Computed values

crystal & space group & case & functional & vacuum work function [eV] \\
\hline
1T-TiSe2 & P-3m1 & sheet, 2 layers & PBE+rVV10L & 5.38 \\